Computed values

Compound  Space group  Functional  Magnetic moment per atom [μB per atom]
TaBaO₃  No. 221  r²SCAN  0.00
Ni₂Zr₂Si₃  No. 12  r²SCAN  0.00